Cr3FeSi4 (R3, no. 146) was studied in DFT-PBEsol, where its density of states within about 0.2 eV of the Fermi level equals 0.752 states/eV per atom and its spin polarisation near the Fermi level equals -7.38 %. Co3NiSi4 (R3, no. 146) (-3% (0001) biaxial strain) was studied in WC, where its density of states within about 0.2 eV of the Fermi level equals 0.403 states/eV per atom. Within DFT-r2SCAN, TaCrMoC3 (P3m1) (-1% biaxial strain in the (0001) plane) is found to have a density of states within about 0.2 eV of the Fermi level of 0.440 states/eV per atom, a spin polarisation near the Fermi level of 13.67 % and a largest spin moment on one atom of 2.016 μB. Within DFT-PBEsol, Ba2SrIrO6 (Fm-3m, no. 225) (remark: not the ground state; doubtful) is found to have a density of states within about 0.2 eV of the Fermi level of 0.342 states/eV per atom and a largest spin moment on one atom of 1.365 μB. Within DFT (LDA), TiNbMo2 (Imm2, no. 44) (+1.6% (001) biaxial strain) is found to have a density of states within about 0.2 eV of the Fermi level of 0.923 states/eV per atom. Within AM05, Sr2TiFeO6 (Fm-3m, no. 225) (lattice parameters set to Sr2RuFeO6 values) is found to have a density of states within about 0.2 eV of the Fermi level of 0.366 states/eV per atom, a spin polarisation near the Fermi level of -87.94 % and a largest spin moment on one atom of 1.688 μB. Within DFT-PBE, FeCoNi2 (F-43m, no. 216) is found to have a density of states within about 0.2 eV of the Fermi level of 1.093 states/eV per atom, a mean Fermi velocity of 2.293 10⁵ m/s, a spin polarisation near the Fermi level of -68.02 % and a largest spin moment on one atom of 2.652 μB. Bi2RuFeO6 (R3, no. 146) was studied in DFT-r2SCAN, where its density of states within about 0.2 eV of the Fermi level equals 0.495 states/eV per atom, its spin polarisation near the Fermi level equals 61.10 % and its largest spin moment on one atom equals 3.967 μB. Within WC, Cu3Al5 (Pm) is found to have a density of states within about 0.2 eV of the Fermi level of 0.301 states/eV per atom. Within r²SCAN+rVV10, CaF2-type cobalt disilicide is found to have a density of states within about 0.2 eV of the Fermi level of 0.320 states/eV per atom and a mean Fermi velocity of 7.888 10⁵ m/s. Within LAK, IrAg2CuAl2 (P-4m2, no. 115) (P = 8 GPa) is found to have a density of states within about 0.2 eV of the Fermi level of 0.294 states/eV per atom. Within DFT-PBEsol, AuAl3 (Fm-3m, no. 225) (remark: doubtful) is found to have a density of states within about 0.2 eV of the Fermi level of 0.333 states/eV per atom. Zn2SnSe2Te (I4/mmm, no. 139) was studied in DFT (LDA), where its density of states within about 0.2 eV of the Fermi level equals 0.264 states/eV per atom. WPb2 (P6222, no. 180) was studied in DFT (LDA), where its density of states within about 0.2 eV of the Fermi level equals 0.702 states/eV per atom. Within DFT-PBEsol, GeC3Si6 (Cm, no. 8) (+1% (001) biaxial strain) is found to have a density of states within about 0.2 eV of the Fermi level of 0.111 states/eV per atom, an energy relative to the unstrained cell of 1.793 meV/atom and a mean in-plane stress, positive in tension of 2.131 GPa. BaZrPCl (R3m) was studied in PW91, where its density of states within about 0.2 eV of the Fermi level equals 0.387 states/eV per atom and its mean Fermi velocity equals 2.349 10⁵ m/s. Within DFT (LDA), copper monoxide (P63mc, no. 186) is found to have a density of states within about 0.2 eV of the Fermi level of 1.042 states/eV per atom, a mean Fermi velocity of 2.429 10⁵ m/s and an energy relative to the I4/mmm structure of 50.00 meV/atom. TiNb3Co4 (P4/mmm) was studied in DFT (LDA), where its density of states within about 0.2 eV of the Fermi level equals 1.653 states/eV per atom, its spin polarisation near the Fermi level equals -5.85 % and its largest spin moment on one atom equals 0.191 μB. RuAl2Co (Fm-3m) (at 15 GPa) was studied in DFT-PBE, where its density of states within about 0.2 eV of the Fermi level equals 0.468 states/eV per atom and its mean Fermi velocity equals 5.027 10⁵ m/s. Within DFT-PBEsol, MoRu (P-6m2) is found to have a density of states within about 0.2 eV of the Fermi level of 0.891 states/eV per atom and a mean Fermi velocity of 5.115 10⁵ m/s. CoRuGeSi (Pmn21, no. 31) (lattice parameters set to CoNiGeSi values) was studied in DFT-PBE, where its density of states within about 0.2 eV of the Fermi level equals 0.832 states/eV per atom. LiTi3O6 (P-3m1, no. 164) was studied in DFT-PBEsol, where its density of states within about 0.2 eV of the Fermi level equals 0.537 states/eV per atom, its spin polarisation near the Fermi level equals 76.70 % and its largest spin moment on one atom equals 0.302 μB. CoPdSi2 (P21, no. 4) (ε_[100] = +1.2%, uniaxial) was studied in DFT-PBEsol, where its density of states within about 0.2 eV of the Fermi level equals 0.423 states/eV per atom, its energy relative to the unstrained cell equals 0.786 meV/atom and its uniaxial stress, positive in tension equals 1.637 GPa. Ru7Pt3 (Amm2, no. 38) (ε_[001] = +2.4%, uniaxial) was studied in DFT-PBEsol, where its density of states within about 0.2 eV of the Fermi level equals 1.037 states/eV per atom, its energy relative to the unstrained cell equals 9.975 meV/atom and its uniaxial stress, positive in tension equals 9.450 GPa.